Computed values

## W₃Re₂ [R3̄m]
DFT (PBEsol) results
density ρ: 20.09 g/cm3
mean nearest-neighbour distance: 2.679 angstrom
length of lattice vector a: 4.420 angstrom
lattice constant c: 13.54 angstrom
⟨d⟩ from the Re site to its 8 NNs: 2.722 angstrom

## InW [Pm3̄m]
DFT (r2SCAN) results
density ρ: 13.85 g/cm3
mean nearest-neighbour distance: 2.855 angstrom
avg. distance from W to its 8 NNs: 2.855 angstrom
avg. distance from In to its 8 NNs: 2.855 angstrom